First-principles data

According to r²SCAN, spinel cadmium chromium selenide [Fd3̄m] has a density of 5.60 g/cm³, an energy above competing phases of -25 meV/atom and a cohesive energy of 3.43 eV/atom. Experiment gives it a density of 5.702 g/cm³ (spinel, X-ray density).

According to GGA-PBE, LiCoS2 [P-3m1] has a volume of 14.3 Å³ per atom.